DFT results

Crystal, Case, Method, Remark, s-orbital spin population in the atom's PAW sphere [electrons], np↑ − np↓ within the atomic PAW sphere [electrons], l = 2 spin population in the atom's PAW augmentation sphere [electrons]
InGaZnO4 in the amorphous state, "In atom (neighbours O at 2.09, 2.12, 2.13 and 2.24 Å; H at 2.12 Å; nearest metal Ga at 3.27 Å; 2.12 Å from the defect) at an O vacancy holding one H (charge 0; as H on metal; the missing O was bonded to 3 In and 1 Zn; nearest metals Zn at 1.8 Å, In at 1.9 Å, In at 2.3 Å, In at 2.3 Å and Ga at 3.5 Å)", DFT-r2SCAN, a learned potential made the glass; it may ionize in a larger cell; this form is never the stable one in HSE06, 0.011, 0.014, 0.004